Computed values

Crystal	Symmetry	Theory	Result
Ba2RhIn2	C2/m	DFT (r2SCAN)	interband ε2 (3 eV) 8.0; interband ε2 (5 eV) 4.4
Ra2SrRuO6	Fm-3m	DFT (r2SCAN)	interband ε2 (0.5 eV) 0.56; interband ε2 (0.75 eV) 0.06; interband ε2 (1 eV) 1.2; interband ε2 (1.25 eV) 5.6; interband ε2 (1.5 eV) 2.4; interband ε2 (2 eV) 3.2
MgNbPd4	C2/m	DFT (r2SCAN)	interband ε2 (0.5 eV) 72; interband ε2 (0.75 eV) 57; interband ε2 (1 eV) 36; interband ε2 (1.25 eV) 24; interband ε2 (1.5 eV) 22; interband ε2 (2 eV) 24
LaAuBi	P63/mmc	r2SCAN+rVV10	interband ε2 (3 eV) 15; interband ε2 (5 eV) 7.0
Ta2PdAl3	P63/mmc	DFT (r2SCAN)	interband ε2 (3 eV) 14; interband ε2 (5 eV) 9.6
tetragonal CsCo₂P₂	I4/mmm, tetragonal	DFT (r2SCAN)	interband ε2 (0.5 eV) 9.2; interband ε2 (0.75 eV) 7.6; interband ε2 (1 eV) 7.6; interband ε2 (1.25 eV) 6.3; interband ε2 (1.5 eV) 8.2; interband ε2 (2 eV) 18
Li2AuGe	F-43m	DFT (r2SCAN)	interband ε2 (0.5 eV) 13; interband ε2 (0.75 eV) 10; interband ε2 (1 eV) 18; interband ε2 (1.25 eV) 7.3; interband ε2 (1.5 eV) 3.9; interband ε2 (2 eV) 1.8
MnP-type MoAs	-	DFT (r2SCAN)	interband ε2 (3 eV) 15; interband ε2 (5 eV) 16
orthorhombic MgPtAu	Cmcm, orthorhombic	DFT (r2SCAN)	interband ε2 (0.5 eV) 36; interband ε2 (0.75 eV) 40; interband ε2 (1 eV) 26; interband ε2 (1.25 eV) 22; interband ε2 (1.5 eV) 24; interband ε2 (2 eV) 18
orthorhombic ZrMoP	Pnma, orthorhombic	DFT (r2SCAN)	interband ε2 (0.5 eV) 82; interband ε2 (0.75 eV) 57; interband ε2 (1 eV) 40; interband ε2 (1.25 eV) 27; interband ε2 (1.5 eV) 20; interband ε2 (2 eV) 18
Ag5GaTe6	C2/m	r2SCAN+rVV10	interband ε2 (3 eV) 8.3; interband ε2 (5 eV) 6.8
tetragonal NiZnSn	P4/nmm, tetragonal	DFT (r2SCAN)	interband ε2 (3 eV) 22; interband ε2 (5 eV) 8.1